DFT results

| formula | case | method | remark | E(triplet) − E(singlet) [eV] |
|---|---|---|---|---|
| gaseous Se(vinyl)⁺ | singlet, rearranged, cation of: vinylselenium | B2GP-PLYP-D3(BJ)//ωB97X-D3(BJ) | a ground state's spin is unsure | 0.18 |
| gaseous IrMeF⁺ | singlet, rearranged, cation of: fluoro(methyl)iridium | ωB97M-V//ωB97X-D3(BJ) | - | 0.52 |
| gaseous SbFBr⁻ | singlet, anion of: bromofluoroantimony | ωB97M-V//ωB97X-D3(BJ) | a ground state's spin is unsure | 0.08 |
| gaseous TaO(OH) | name: hydroxooxotantalum | B2GP-PLYP-D3(BJ)//ωB97X-D3(BJ) | - | 0.30 |
| gaseous MoCp2F2 | name: bis(cyclopentadienyl)difluoromolybdenum | PBE0-D3(BJ)//ωB97X-D3(BJ) | - | 0.42 |
| gaseous Rh(NH2)(OAc)2 | name: bis(acetato)(amido)rhodium | B2GP-PLYP-D3(BJ)//ωB97X-D3(BJ) | - | 0.43 |
| gaseous Zr(NEtMe)3⁻ | singlet, anion of: tris(ethylmethylamido)zirconium | PBE0-D3(BJ)//ωB97X-D3(BJ) | more diffuse functions might bind the anion more | 0.24 |
| gaseous MoClBr4⁺ | singlet, cation of: tetrabromochloromolybdenum | ωB97M-V//ωB97X-D3(BJ) | a ground state's spin is unsure | 0.08 |
| gaseous Zr(NH2)2(NMe2)⁻ | singlet, anion of: diamido(dimethylamido)zirconium | PBE0-D3(BJ)//ωB97X-D3(BJ) | - | 0.44 |
| gaseous Co(NO) | name: nitrosylcobalt | r2SCAN-D4//ωB97X-D3(BJ) | the triplet is spin-contaminated, so the true gap may differ much; a ground state's spin is unsure; lacks the spin-orbit correction | -0.15 |
| gaseous Rh(acac) | name: (acetylacetonato)rhodium | B2GP-PLYP-D3(BJ)//ωB97X-D3(BJ) | a ground state's spin is unsure | -0.03 |
| gaseous TaF2(NH2) | name: amidodifluorotantalum | B2GP-PLYP-D3(BJ)//ωB97X-D3(BJ) | - | 0.30 |
| gaseous La(OMe)2⁻ | singlet, anion of: dimethoxolanthanum | ωB97M-V//ωB97X-D3(BJ) | - | 0.66 |
| gaseous Zr(OiPr)2 | name: diisopropoxozirconium | PBE0-D3(BJ)//ωB97X-D3(BJ) | a ground state's spin is unsure | -0.01 |
| gaseous RuOI2 | name: diiodooxoruthenium | ωB97M-V//ωB97X-D3(BJ) | a ground state's spin is unsure | 0.17 |
| gaseous MoCp2Cl⁺ | singlet, cation of: chlorobis(cyclopentadienyl)molybdenum | PBE0-D3(BJ)//ωB97X-D3(BJ) | a ground state's spin is unsure | -0.03 |
| gaseous AsFBr⁻ | singlet, anion of: bromofluoroarsenic | ωB97M-V//ωB97X-D3(BJ) | a ground state's spin is unsure | 0.10 |
| gaseous Pd(acac)⁻ | singlet, anion of: (acetylacetonato)palladium | B2GP-PLYP-D3(BJ)//ωB97X-D3(BJ) | - | 0.46 |
| gaseous Ru(allyl)(CO)⁻ | singlet, anion of: (allyl)(carbonyl)ruthenium | r2SCAN-D4//ωB97X-D3(BJ) | a ground state's spin is unsure | 0.10 |
| gaseous Ru(NH2)3⁺ | singlet, cation of: triamidoruthenium | ωB97M-V//ωB97X-D3(BJ) | a ground state's spin is unsure | 0.05 |
| gaseous LaBr2⁻ | singlet, anion of: lanthanum dibromide | ωB97M-V//ωB97X-D3(BJ) | - | 0.37 |
| gaseous TiF2(OH)⁻ | singlet, anion of: difluoro(hydroxo)titanium | B2GP-PLYP-D3(BJ)//ωB97X-D3(BJ) | - | 0.07 |
| gaseous ZrCl(OH)2⁻ | singlet, anion of: chlorodihydroxozirconium | PBE0-D3(BJ)//ωB97X-D3(BJ) | - | 0.40 |
| gaseous Sb(SiMe3)2⁺ | singlet, cation of: bis(trimethylsilyl)antimony | r2SCAN-D4//ωB97X-D3(BJ) | a ground state's spin is unsure | -0.10 |